compound	space group	case	method	remark	result	measured
CaZrO2	R-3m	-	DFT-r2SCAN	-	root-mean-square band velocity at E_F 6.77 10⁵ m/s	-
HfN	P63/mmc	-	DFT-r2SCAN	-	mass per unit volume 13.75 g/cm^3; cohesive energy 7.49 eV atom⁻¹; DOS at the Fermi level 0.099 per eV per atom	HfN (Fm-3m): cohesive energy 371 kcal/mol; HfN (cubic, Fm-3m): density 13.84 g/cm³ (theoretical)
La3BN	Cmcm	-	DFT-PBEsol	-	calculated E_gap 0.00 eV	-
NaAg3O2	Ibam	-	DFT-HSE06	-	calculated E_gap 1.78 eV	-
RbCu4Se3	P4/mmm	-	DFT-r2SCAN	-	intrinsic resistivity at 300 K 96.4 μΩ·cm	-
SnAsBr	P-3m1	-	r²SCAN+rVV10	-	signed distance to the hull of all other phases (positive above) 108 meV atom⁻¹	-
BaHg3Pb3	R3m	-	DFT-r2SCAN	-	total magnetic moment per atom 0.00 Bohr magnetons per atom	-
Sr2ScSbO6	P21/c	-	DFT-r2SCAN	without LO-TO splitting	maximum zone-center phonon frequency (no LO-TO splitting) 778 cm-1	-
TiSnO3	R3m	-	r²SCAN, static, by perturbation theory	-	powder d_eff in the static limit 34.70 pm/V; maximum static SHG coefficient for parallel polarizations 45.86 pm/V	-
YCuGe2	Cmcm	-	DFT-r2SCAN	-	average volume per atom 18.4 Å^3/atom	-
BeCO3	Cc	-	r²SCAN+rVV10	-	mass per unit volume 2.19 g/cm^3; cohesive energy 6.04 eV atom⁻¹	-
rhombohedral perovskite CsGeI3	-	start: r²SCAN	G0W0 from r²SCAN	-	minimum direct G0W0 band gap (r2SCAN starting point) 1.43 eV; offset of the smallest direct gap above the band gap in G0W0 starting from r2SCAN 0.00 eV	band gap 1.53 eV